compound, system, functional, density [g/cm³], effective polar phonon frequency [cm-1]
polar Pca2₁ phase of Hf0.5Zr0.5O2 with 6.25 cat.% Sr and compensating vacancies on 3.12% of O sites, "(111) film, equibiaxial strain +2%, one SQS realization, cell contents Hf15Zr15Sr2O62", r2SCAN+rVV10, 7.792, 261